{"formula": "InGa5Bi6", "sg": "C2/m", "xc": "DFT-r2SCAN", "mixing enthalpy with respect to P4/mmm InBi and P4/mmm GaBi [meV atom⁻¹]": 1.266}
{"formula": "In2GaBi3", "sg": "P2/m", "xc": "MACE-MPA-0 (machine-learned potential)", "remark": "doubtful", "mixing enthalpy with respect to P4/mmm InBi and P4/mmm GaBi [meV atom⁻¹]": 4.233}